crystal & symmetry & system & functional & result \\
\hline
VTiSiGe$_3$ & No. 5 & - & DFT (PBEsol) & ΔE$_f$ -0.4 eV atom⁻¹ \\
CaSn$_2$S$_3$ & No. 164 & - & B3PW91 & calculated E$_g$ (direct) 1.304 eV \\
Ti$_3$S$_2$Se$_4$ & No. 156 & +0.5% biaxial strain in the (0001) plane & r²SCAN+D3(BJ) & strain perpendicular to the (0001) plane -0.275 % \\
CaPtPb$_2$O$_6$ & No. 65 & +3% uniaxial strain along [100] & MS-B86bl & strain energy E$_s$ 5.957 meV per atom; stress along the uniaxial loading direction (positive for tension) 4.519 GPa \\